Simulation summary

[r2SCAN+SOC] LaPt2B2C (I4/mmm), P_C center, substitution level 1/5: density of states within about 0.4 eV of the Fermi level = 0.354 states/eV per atom
[PBEsol] RbScTe2 (P6_3/mmc), Rb_i^× center, cell size N_atoms = 32 (remark: doubtful): net spin moment of the cell = 0.245 μB, largest spin moment on one atom = 0.021 μB
[HSE06] MgAl2B6, (10-10) film, about 14 Å thick ({11-20} on the underlying hexagonal axes), with In for the outermost Al: density of states within about 0.2 eV of the Fermi level = 0.131 states/eV per atom
[SevenNet-l3i5 (machine-learned potential)] (111) Ti6In2O surface (Fm-3m), 19.1 Å slab: surface energy = 1.37 J/m²
[r2SCAN] CrMn2Al (P4/mmm), Ga substituting for Al, 12.5% Ga (remark: doubtful): lattice constant a = 3.106 Å, lattice constant c = 5.953 Å, mean distance from the doped site to its 14 nearest neighbours = 2.846 Å, change in volume per atom = 0.025 %
[PBEsol] Sn2Ge4SeTe5 (P3m1), Ag_Sn center (3-fold site), substitution level 1/6: lattice constant a = 4.188 Å, lattice constant c = 20.67 Å, mean distance from the doped site to its 3 nearest neighbours = 2.781 Å, change in volume per atom = -2.788 %
[r2SCAN+D4] (010) LuSeO3F surface (P2_1/m), 6.9 Å slab (remark: doubtful: it includes the strain energy of another functional's geometry): surface energy = 0.56 J/m²
[PBEsol+D3(BJ)] Ag2Se (Pnma), (010) surface, 4.8 Å film (remark: doubtful: it includes the strain energy of another functional's geometry): surface energy = 0.98 J/m²
[r2SCAN] ScAgTe2 (R3m), Sc_Ag^× center, cell size N_atoms = 28: mean outward shift of the defect site's first shell of neighbours = 0.009 Å, largest shift of a host atom = 0.135 Å
[r2SCAN+D3(BJ)-ATM] ordered Mg0.25Cd0.25Zn0.5O (I-4), P_O center, substitution level 1/16 (remark: doubtful): net spin moment of the cell = 0.333 μB, largest spin moment on one atom = 0.121 μB
[r2SCAN] TaCuGa2 (P4/mmm), Hf_Ta center, substitution level 1/8: substitution energy = -0.90 eV
[rev-vdW-DF2] (001) RhPt3In surface (Cmcm), 5.9 Å slab (remark: doubtful): density of states within about 0.2 eV of the Fermi level = 1.211 states/eV per atom